Calculated properties

When one adsorbed copper atom on the (111) surface of Cu is calculated with RPBE (remark: the same calculation in r2SCAN+rVV10 missed its lab check on metal adatoms), the adsorption energy from the free atom (negative if bound) is -2.338 eV.